Calculated properties

crystal & space group & case & method & electron affinity [eV] \\
\hline
CoS$_{4}$Zr$_{2}$ (100) surface & Cm & terminated by 4 S over 4 Zr, 4 S and Co, from the bulk band edges & r2SCAN meta-GGA & 5.5 \\
GdPtSb (100) surface & F$\bar{4}$3m & terminated by Pt over GdSb, from the bulk band edges & r2SCAN meta-GGA & 3.9 \\